DFT results

bare α-Al2O3(0001), surface Al atom (bonded to 3 O, and to Cl of the adsorbate; 0.4 Å above the adsorbate-free surface's top heavy atom; one of 3 alike) beside the adsorbed product of the step MoCl5 → MoCl4* + Cl*, coverage 0.73 per nm² by r2SCAN+rVV10 (remark: the product may have lower forms) → shortest bond length Al-O 1.71 Å, longest bond length Al-O 1.82 Å, bond length Al-Cl (to the adsorbate) 2.23 Å